Simulation summary

Crystal  Space group  Case  measured  Theory  Remark  Formation energy [eV/atom]
SiZr2TiO8  Cmm2, orthorhombic  -  -  r2SCAN meta-GGA  -  -3.29
potassium iridium sulfide KIrS2  R-3m, rhombohedral  -  -  r²SCAN+D3(BJ)-ATM  -  -0.96
NaLi2VS2Se2  Cmm2, orthorhombic  -  -  PET-MAD-S 1.6 (machine-learned potential)  -  -1.19
Sn2Ge7Si  Cm  -  -  BEEF-vdW  -  0.05
Ca3AsClBr2  P4/mmm, tetragonal  -  -  DFT (PBEsol)  -  -1.95
TiTaNbAl intermetallic  F-43m, cubic  -  -  DFT (PBEsol)  -  -0.15
calcium cobalt fluoride CaCoF6  R-3m, rhombohedral  -  -  WC  doubtful: it includes the strain energy of another functional's geometry  -2.41
YAgSeS  P3m1  1 + 1 superlattice  -  DFT (PBEsol)  -  -1.28
Ga2AlP2Sb  I-4m2, tetragonal  -  -  TM  -  -0.27
hexagonal perovskite barium nickelate  -  -  -  DFT-LDA  doubtful: it includes the strain energy of another functional's geometry  -2.03
strontium lead sulfide SrPb5S6  C2/m, monoclinic  -  -  r2SCAN meta-GGA  -  -0.99
TlGe2Sb  I-42d, tetragonal  -  -  DFT (PBEsol)  -  0.23
SrCu4Ag intermetallic  F-43m, cubic  -  -  DFT (PBEsol)  -  -0.01
half-Heusler TiIrAs  -  -  -  DFT (PBEsol)  -  -0.84
lutetium gold oxide LuAuO2  P63/mmc, hexagonal  -  -  DFT-LDA  -  -2.48
IrAsS  Pca21, orthorhombic  -  -  r2SCAN meta-GGA  -  -0.72
Ca2O2Cl3  C2/m, monoclinic  -  -  MACE-MPA-0 (machine-learned potential)  doubtful: it relaxed to a cell whose proportions differ from the given one's by over 8%  -2.07
aluminium phosphide  P42/mnm, tetragonal  -  AlP (F-43m): formation enthalpy = -39.3 kcal/mol (298 K)  HSE06 hybrid DFT  doubtful: it includes the strain energy of another functional's geometry  -0.67
W3RhAl4  Cmmm  -  -  BEEF-vdW  -  -0.16
zirconium niobium titanium nitride ZrNbTi2N4  Pmm2, orthorhombic  -  -  DFT (PBEsol)  -  -1.68
ordered Si0.25Ge0.75TeI  P1, triclinic  -  -  PET-MAD-S 1.6+D3(BJ) (machine-learned potential)  -  -0.30
In2S3  C2/c  -  In2S3 (I41/amd): formation enthalpy = -355.6 kJ/mol (298 K)  DFT (PBEsol)  -  -0.52
scandium indium gallium nitride Sc2InGa3N6  P-3m1, trigonal  -  -  PET-OMAD-S+D3(BJ) (machine-learned potential)  -  -0.85
Rb2GeF4Br2  I4/mmm, tetragonal  -  -  r2SCAN meta-GGA  -  -2.44